Calculations on Tl3B3S10 in P-1 with r2SCAN yield an elastic constant C24 of -10.8 GPa, an elastic constant C25 of -1.9 GPa, an elastic constant C26 of 4.9 GPa, an elastic constant C34 of -14.7 GPa, an elastic constant C35 of -7.4 GPa and an elastic constant C36 of 5.3 GPa.
With r2SCAN, we obtain for Mo8Ga40C in R-3 a ⟨q_Bader⟩(Mo) of 0.06 e, a ⟨q_Bader⟩(Ga) of 0.02 e and a ⟨q_Bader⟩(C) of -1.27 e.
Calculations on ThSbTe in P4/nmm with r2SCAN+rVV10 yield an ε″ (interband, 3 eV) of 14 and an ε″ (interband, 5 eV) of 10.
With r2SCAN+rVV10, we obtain for C12H28O4P2S4 in P-1 a mean C Bader volume of 8.9 Å^3, a mean H Bader volume of 7.0 Å^3, a mean P Bader volume of 5.6 Å^3, a mean O Bader volume of 14.5 Å^3 and a mean S Bader volume of 31.5 Å^3.
Calculations on AgFeP2O7 in P21/c with r2SCAN+U yield a band gap pressure coefficient of -10.7 meV/GPa, a calculated slope of Eg versus the natural logarithm of volume of 0.95 eV, a calculated rate of change of the minimum vertical gap with the natural logarithm of volume of 0.97 eV, a volume dependence of the magnetic moment, ∂ln m/∂ln V of 0.02 and an incompressibility K of 89.3 GPa.
Calculations on Hf6CrIn2 in P-62m with r2SCAN yield a Hf–Cr nearest-neighbor distance of 2.67 Å and a Hf–In nearest-neighbor distance of 3.06 Å.
Calculations on BiSc2TeO8 in Cmmm with r2SCAN yield a Drude plasma energy ħΩ_p of 2.64 eV, a root mean square (RMS) electron velocity on the Fermi surface of 5.90 ×10⁵ m/s, a ρ0λ product of 42.0 ×10⁻¹⁶ Ω m², a minimum plasma energy ħω_p of 0.24 eV, a largest principal plasma frequency of 4.38 eV and a product of bulk resistivity and mean free path (ρ0λ) along the optimal axis of 15.3 ×10⁻¹⁶ Ω m².
With r2SCAN+rVV10 shifted to the HSE06 gap, we obtain for ordered ZnTe0.5Se0.5 in P3m1 a refractive index perpendicular to the c axis at 589 nm of 2.76 and a refractive index at 589 nm for light polarized along c of 2.93.
With r2SCAN+rVV10, we obtain for La2CoGaBi in P4/mmm a density of electronic states at εF of 0.44 per eV per atom.
With r2SCAN, we obtain for Sc4SnN2S in P-6m2 an ε″ (interband, 0.5 eV) of 15, an ε″ (interband, 0.75 eV) of 20, an ε″ (interband, 1 eV) of 19, an ε″ (interband, 1.25 eV) of 34, an ε″ (interband, 1.5 eV) of 16 and an ε″ (interband, 2 eV) of 11.
With r2SCAN+U+rVV10, we obtain for Rb2WCl6 in C2/m a calculated direct band gap of 1.77 eV and a calculated Eg (with SOC) of 1.66 eV.
Calculations on Y3Sc3CuTe2 in P-62m with r2SCAN yield a 5s-projected electron count per Te site in the occupied bands of 1.6, a barycentre of the filled part of the Te 5s band referenced to the Fermi energy of -12.69 eV, a 5p-projected electron count per Te site in the occupied bands of 4.5 and a barycentre of the filled part of the Te 5p band referenced to the Fermi energy of -4.51 eV.